First-principles data

Q: What does r²SCAN give for orthorhombic ScGa<sub>3</sub>N<sub>4</sub> (space group Pmn2<sub>1</sub>)?
A: The formation energy per atom is -0.9 eV/atom.

Task: estimate the r²SCAN result for rhombohedral CaYPd<sub>2</sub> (space group R3).
Answer: formation energy per atom -0.7 eV/atom

Task: estimate the r²SCAN result for monoclinic Eu<sub>2</sub>O<sub>2</sub>(CO<sub>3</sub>) (space group C2).
Answer: formation energy per atom -2.6 eV/atom

Q: What does r²SCAN give for YGaGeO5 (space group Pbam)?
A: The formation energy per atom is -2.6 eV/atom.

Q: What does r²SCAN give for hexagonal LaRh<sub>3</sub>Al<sub>2</sub> (space group P6/mmm)?
A: The formation energy per atom is -1.0 eV/atom.

Task: estimate the r²SCAN result for DyRu3B2 (dysprosium ruthenium boride) (space group #191).
Answer: formation energy per atom -0.5 eV/atom

Task: estimate the r²SCAN result for monoclinic ZrWRu<sub>2</sub>P<sub>2</sub> (space group P2<sub>1</sub>/m).
Answer: formation energy per atom -0.8 eV/atom

Q: What does r²SCAN give for Rb2Li2SiO4 (space group P-1)?
A: The formation energy per atom is -2.3 eV/atom.